Simulation summary

| formula | symmetry | system | theory | remark | result |
|---|---|---|---|---|---|
| fluorite-type PtSn<sub>2</sub> | Fm-3m, cubic | +4.5% shear strain between [110] and [001] | hybrid DFT (HSE06) | - | computed electronic band gap 0.00 eV |
| delafossite copper aluminum oxide | R-3m, rhombohedral | +3% uniaxial strain along [1-100] | DFT (r2SCAN) | - | computed smallest direct gap 2.857 eV |
| Pb4SeS3 | Cmmm | - | HSE12 | - | computed electronic band gap 0.96 eV |
| tetragonal ZrNH | P4<sub>2</sub>/mmc, tetragonal | - | LAK | doubtful: it includes the strain energy of another functional's geometry | energy relative to the F-43m ordering 283.1 meV atom⁻¹ |
| monoclinic benzene chromium tricarbonyl | P2<sub>1</sub>/m, monoclinic | at 2 GPa | rVV10 | doubtful: the cell isn't fully relaxed | conduction-band effective mass 2.30 m₀ |
| tetragonal Ag<sub>4</sub>Cu<sub>5</sub> | I4/mmm, tetragonal | - | DFT (r2SCAN) | - | average volume per atom 14.1 Å³ per atom |
| rhombohedral Mo<sub>4</sub>S<sub>3</sub> | R-3m, rhombohedral | - | rev-vdW-DF2 | - | lowest zone-center optical phonon frequency (negative if imaginary) -55.15 cm⁻¹ |
| TiMo2Si3Ge3 | C2 | +2.4% uniaxial strain along [010] | DFT (PBEsol) | - | average volume per atom 14.4 Å³ per atom |